DFT results

We ran PBEsol on VMoO$_{5}$ (vanadyl molybdate) [I4mm] (remark: doubtful: it includes the strain energy of another functional's geometry) and found that its ΔE$_{f}$ is -2.07 eV atom⁻¹.
When Ba$_{3}$Hf$_{3}$Al$_{2}$ [P$\bar{4}$m2] is calculated with PET-MAD-S 1.6 (machine-learned potential), the ΔE$_{f}$ is 0.43 eV atom⁻¹.